DFT results

Crystal & Symmetry & System & Theory & Remark & Result \\
\hline
NbMoSi & Pnma & - & vdW-DF2 & - & DOS near E$_{F}$ (about ±0.4 eV) 0.694 states/eV per atom \\
ordered Ga$_{0.2}$Al$_{0.8}$N & I-4, no. 82 & uniaxial strain ∥ [110]: +2% & PBEsol+D3(BJ) & - & cell volume per atom 10.6 Å3/atom \\
PdBiSe & P213 & - & DFT (r2SCAN) & - & DOS near E$_{F}$ (about ±0.4 eV) 0.397 states/eV per atom \\
NiCo2CuAl4 & R-3m & - & DFT (r2SCAN) & - & cell volume per atom 11.8 Å3/atom \\
Y$_{5}$Mo$_{2}$Se$_{12}$ & C2/m, no. 12 & - & BEEF-vdW & doubtful: it includes the strain energy of another functional's geometry & E$_{f}$ -1.27 eV atom⁻¹ \\
NbAl$_{2}$ & P6$_{4}$22, no. 181 & - & MACE-MPA-0 (machine-learned potential) & - & E$_{f}$ -0.25 eV atom⁻¹ \\
SeS2 & Pa-3 & - & DFT (LDA) & - & DOS near E$_{F}$ (about ±0.4 eV) 0.403 states/eV per atom \\
ZrCoGe & Pnma, no. 62 & uniaxial strain ∥ [010]: +1% & hybrid DFT (HSE06) & - & DOS near E$_{F}$ (about ±0.4 eV) 0.460 states/eV per atom; total energy per atom referenced to zero strain 0.958 meV/atom; uniaxial normal stress (compression negative) 2.139 GPa \\
Rb2ScRuO6 & Fm-3m & - & MS0 & - & cell volume per atom 13.3 Å3/atom \\
CaLaZn & I4mm, no. 107 & - & DFT (LDA) & - & DOS near E$_{F}$ (about ±0.2 eV) 0.812 states/eV per atom; Fermi velocity averaged over the Fermi surface 2.920 10⁵ m/s \\
Pt$_{7}$Al & Fm-3m, no. 225 & uniaxial strain ∥ [111]: +3%, transverse dimensions constant & MACE-MPA-0 (machine-learned potential) & - & total energy per atom referenced to zero strain 14.40 meV/atom; uniaxial normal stress (compression negative) 9.513 GPa \\
Zn2SSe & I41/amd & - & DFT (r2SCAN) & - & density 5.733 g/cm³; mean NN distance 2.521 Å; unit cell dimension a 5.195 Å; unit-cell parameter c 10.38 Å; Zn-site bond length averaged over the 6 nearest neighbours 2.598 Å \\
CoIr$_{2}$Pd$_{2}$ & I4/mmm, no. 139 & - & optPBE-vdW & - & cell volume per atom 14.2 Å3/atom \\
BaVAs$_{2}$O$_{8}$ & C2/m, no. 12 & +1% equibiaxial strain in (001), other strain components zero & hybrid DFT (HSE06) & - & theoretical bandgap energy 2.79 eV \\
ZrMoSnS$_{6}$ & P3m1, no. 156 & - & r2SCAN+rVV10 & - & density 4.349 g/cm³; mean NN distance 2.517 Å; unit cell dimension a 3.541 Å; unit-cell parameter c 17.52 Å; Mo-site bond length averaged over the 6 nearest neighbours 2.474 Å \\
Zr$_{6}$FeSb$_{2}$ & P-62m, no. 189 & - & r2SCAN-L & - & cell volume per atom 21.3 Å3/atom \\